Simulation summary

Calculations on an H atom (of a hydroxyl; nearest O at 0.975 and 2.07 Å; its O has Zn at 2.05 Å (which has 4 O), Zn at 2.06 Å (3 O), Zn at 2.22 Å (4 O)) at an O vacancy holding two H (charge +2; as one H on metal and a hydroxyl; the missing O was bonded to 4 Zn; nearest metals Zn at 2.1 Å, Zn at 2.2 Å, Zn at 2.3 Å, Zn at 2.8 Å and Zn at 3.7 Å) in amorphous Ga-Zn oxide (Ga:Zn = 1:5) with r2SCAN (remark: such values missed their lab check, which had only other elements; a learned potential made the glass) yield a nuclear quadrupole coupling constant C_Q of ²H of 0.268 MHz and an EFG asymmetry parameter η of 0.03.
With LAK on r2SCAN geometries, we obtain for an H atom (neighbours Ga at 1.74 Å (which has 4 O), In at 1.97 Å (4 O); nearest O at 2.45 and 2.50 Å) at an O vacancy holding two H (charge 0; as two H on metals; the missing O was bonded to 2 In and 2 Ga; nearest metals Ga at 1.8 Å, In at 2.1 Å, Ga at 2.4 Å, In at 2.5 Å and In at 3.6 Å) in non-crystalline InGaZnO4 formed by cooling at 270 kelvin per picosecond (remark: such values missed their lab check, which had only other elements; a learned potential made the glass) a nuclear quadrupole coupling constant C_Q of ²H of 0.071 MHz and an EFG asymmetry parameter η of 0.06.
With r2SCAN, we obtain for an H atom (of a hydroxyl; nearest O at 0.969 and 2.32 Å; its O has Zn at 1.99 Å (which has 4 O), In at 2.26 Å (6 O), In at 2.47 Å (4 O)) at interstitial H (charge -1; as a hydroxyl; nearest metals Zn at 2.2 Å, In at 2.5 Å, In at 2.6 Å, Ga at 2.7 Å and Zn at 2.7 Å) in amorphous indium gallium zinc oxide with an atomic ratio of In:Ga:Zn = 2:2:1 (remark: such values missed their lab check, which had only other elements; a learned potential made the glass; metals trap two of the electrons, and in HSE06 such forms are almost never as stable as charge +1; includes a lasting rearrangement of the glass) a nuclear quadrupole coupling constant C_Q of ²H of 0.292 MHz and an EFG asymmetry parameter η of 0.04.
With r2SCAN, we obtain for an H atom (of a hydroxyl; nearest O at 0.991 and 1.77 Å; its O has In at 2.19 Å (which has 6 O), Zn at 2.24 Å (4 O), In at 2.27 Å (6 O)) at interstitial H (charge -1; as a hydroxyl; nearest metals Zn at 2.1 Å, In at 2.5 Å, In at 2.5 Å, In at 2.6 Å and In at 3.2 Å) in amorphous In-Zn-O with In:Zn = 5:1 (remark: such values missed their lab check, which had only other elements; a learned potential made the glass; it may ionize in a larger cell; metals trap two of the electrons, and in HSE06 such forms are almost never as stable as charge +1) a nuclear quadrupole coupling constant C_Q of ²H of 0.217 MHz and an EFG asymmetry parameter η of 0.05.